r²SCAN+rVV10 gives the Ba-Sr-Pt compound BaSr3Pt (I4mm, no. 107) a colour CIELAB (L*) of 79, a colour CIELAB (a*) of -1, a colour CIELAB (b*) of 12 and a colour CIELAB (C*) of 12.